Simulation summary

Formula, Case, Method, Remark, Result
amorphous indium gallium zinc oxide with an atomic ratio of In:Ga:Zn = 10:1:1, "In atom (bonded to 5 O; to 6 O without the defect; 2.12 Å from the defect) at an O vacancy (charge 0; the missing O was bonded to 4 In; nearest metals In at 1.4 Å, In at 2.1 Å, In at 2.2 Å, In at 2.5 Å and In at 3.8 Å)", LAK on r2SCAN geometries, "such values missed their lab check, which had only other elements; a learned potential made the glass; it may ionize in a larger cell; the sign means little, as η is near 1", ¹¹⁵In NQCC (C_Q) -143 MHz
non-crystalline In-Zn oxide of metal composition In:Zn = 1:1, "In atom (bonded to 6 O at 2.14 to 2.45 Å), defect-free quenched configuration #7", r2SCAN with semicore states, "such values missed their lab check, which had only other elements; a learned potential made the glass", ¹¹⁵In NQCC (C_Q) 159 MHz
amorphous In-Zn oxide (In:Zn = 2:1), "In atom (bonded to 6 O; 2.74 Å from the defect) at an O vacancy holding two H (charge +2; as one H on metal and a hydroxyl; the missing O was bonded to 2 In and 2 Zn; nearest metals Zn at 2.2 Å, In at 2.2 Å, Zn at 2.3 Å, In at 2.6 Å and In at 2.9 Å)", HSE06 on r2SCAN geometries, "such values missed their lab check, which had only other elements; a learned potential made the glass; includes a lasting rearrangement of the glass; the sign means little, as η is near 1", ¹¹⁵In NQCC (C_Q) -216 MHz
non-crystalline In-Ga oxide of metal composition In:Ga = 3:1, "In atom (bonded to 6 O; 2.73 Å from the defect) at an O vacancy holding two H (charge +2; as one H on metal and a hydroxyl; the missing O was bonded to 3 In and 1 Ga; nearest metals In at 2.1 Å, Ga at 2.2 Å, In at 2.2 Å, In at 2.5 Å and In at 3.4 Å)", LAK on r2SCAN geometries, "such values missed their lab check, which had only other elements; a learned potential made the glass; the sign means little, as η is near 1", ¹¹⁵In NQCC (C_Q) 190 MHz
amorphous InGaZnO4, "In atom (with a share of the trapped electrons; neighbours O at 2.04, 2.20, 2.23 and 2.37 Å; nearest metal Zn at 2.94 Å; 2.05 Å from the defect) at an O vacancy holding one H (charge -1; as H on metal; the missing O was bonded to 3 In and 1 Zn; nearest metals In at 1.7 Å, Zn at 1.7 Å, In at 2.1 Å, In at 2.5 Å and Ga at 3.6 Å)", LAK on r2SCAN geometries, "such values missed their lab check, which had only other elements; a learned potential made the glass; it may ionize in a larger cell; metals trap two of the electrons, and in HSE06 such forms are almost never as stable as charge +1", ¹¹⁵In NQCC (C_Q) -292 MHz; asymmetry parameter of the nuclear quadrupole interaction 0.27
amorphous indium gallium zinc oxide with an atomic ratio of In:Ga:Zn = 3:1:1, "In atom (bonded to 6 O at 2.06 to 2.32 Å), defect-free quenched configuration #6", LAK on r2SCAN geometries, "such values missed their lab check, which had only other elements; a learned potential made the glass", ¹¹⁵In NQCC (C_Q) -304 MHz
non-crystalline In-Ga oxide of metal composition In:Ga = 1:2, "In atom (bonded to 5 O; 3.91 Å from the defect) at interstitial H (charge +1; as a hydroxyl; nearest metals Ga at 2.4 Å, In at 2.8 Å, Ga at 2.8 Å, In at 3.0 Å and Ga at 3.1 Å)", HSE06 on r2SCAN geometries, "such values missed their lab check, which had only other elements; a learned potential made the glass; the sign means little, as η is near 1", ¹¹⁵In NQCC (C_Q) -201 MHz
amorphous In2O3, "In atom (bonded to 6 O; 3.94 Å from the defect) at an O vacancy (charge +2; the missing O was bonded to 3 In; nearest metals In at 2.2 Å, In at 2.4 Å, In at 2.6 Å, In at 3.0 Å and In at 3.4 Å)", HSE06 on r2SCAN geometries, "such values missed their lab check, which had only other elements; a learned potential made the glass", ¹¹⁵In NQCC (C_Q) -202 MHz
non-crystalline In-Ga oxide of metal composition In:Ga = 1:1, "In atom (bonded to 5 O; 3.58 Å from the defect) at an O vacancy (charge 0; the missing O was bonded to 1 In and 2 Ga; nearest metals Ga at 1.5 Å, Ga at 1.7 Å, In at 2.3 Å, In at 3.5 Å and In at 3.6 Å)", HSE06 on r2SCAN geometries, "such values missed their lab check, which had only other elements; a learned potential made the glass", ¹¹⁵In NQCC (C_Q) 415 MHz
amorphous indium gallium zinc oxide with an atomic ratio of In:Ga:Zn = 2:3:1, "In atom (bonded to 5 O at 2.03 to 2.38 Å), defect-free quenched configuration #4", r2SCAN with semicore states, "such values missed their lab check, which had only other elements; a learned potential made the glass", ¹¹⁵In NQCC (C_Q) -320 MHz
amorphous In-Zn oxide (In:Zn = 5:1), "In atom (bonded to 6 O; 3.90 Å from the defect) at interstitial H (charge -1; as H on metal; nearest metals In at 1.8 Å, In at 1.9 Å, Zn at 2.2 Å, Zn at 3.5 Å and In at 3.5 Å)", HSE06 on r2SCAN geometries, "such values missed their lab check, which had only other elements; a learned potential made the glass; usually not the lowest form at this charge", ¹¹⁵In NQCC (C_Q) 317 MHz
amorphous indium gallium zinc oxide with an atomic ratio of In:Ga:Zn = 3:1:2, "In atom (bonded to 6 O; 3.28 Å from the defect) at an O vacancy with one H 2.3 Å away (charge -1; as H on metal; the missing O was bonded to 3 In and 1 Ga; the metals nearest to the vacant site are Ga at 1.8 Å, In at 2.1 Å, In at 2.3 Å, In at 2.7 Å and Zn at 3.0 Å)", LAK on r2SCAN geometries, "such values missed their lab check, which had only other elements; a learned potential made the glass; the structure isn't a minimum in HSE06; it may ionize in a larger cell; metals trap two of the electrons, and in HSE06 such forms are almost never as stable as charge +1", ¹¹⁵In NQCC (C_Q) -257 MHz
amorphous In-Ga-Zn oxide (In:Ga:Zn = 5:1:3), "In atom (bonded to 6 O at 2.11 to 2.30 Å), defect-free, quenched sample 6", LAK on r2SCAN geometries, "such values missed their lab check, which had only other elements; a learned potential made the glass", ¹¹⁵In NQCC (C_Q) 170 MHz
amorphous indium gallium zinc oxide with an atomic ratio of In:Ga:Zn = 1:4:1, "In atom (bonded to 4 O at 2.04 to 2.14 Å), defect-free quenched configuration #8", r2SCAN with semicore states, "such values missed their lab check, which had only other elements; a learned potential made the glass", ¹¹⁵In NQCC (C_Q) -231 MHz
amorphous indium gallium zinc oxide with an atomic ratio of In:Ga:Zn = 2:1:1, "In atom (bonded to 6 O; 2.87 Å from the defect) at an O vacancy holding one H (charge -1; as H on metal; the missing O was bonded to 1 In, 2 Ga and 1 Zn; nearest metals Ga at 1.6 Å, Ga at 1.6 Å, Zn at 2.1 Å, In at 2.1 Å and In at 3.7 Å)", HSE06 on r2SCAN geometries, "such values missed their lab check, which had only other elements; a learned potential made the glass; it may ionize in a larger cell; metals trap two of the electrons, and in HSE06 such forms are almost never as stable as charge +1", ¹¹⁵In NQCC (C_Q) -218 MHz
amorphous indium gallium zinc oxide with an atomic ratio of In:Ga:Zn = 3:2:1, "In atom (neighbours O at 2.05, 2.06, 2.15, 2.18 and 2.28 Å; nearest metal Ga at 2.86 Å; 2.43 Å from the defect) at an O vacancy (charge +2; the missing O was bonded to 4 In; nearest metals In at 2.3 Å, In at 2.4 Å, In at 2.6 Å, In at 2.7 Å and Ga at 3.3 Å)", HSE06 on r2SCAN geometries, "such values missed their lab check, which had only other elements; a learned potential made the glass; the structure isn't a minimum in HSE06", ¹¹⁵In NQCC (C_Q) 276 MHz; asymmetry parameter of the nuclear quadrupole interaction 0.75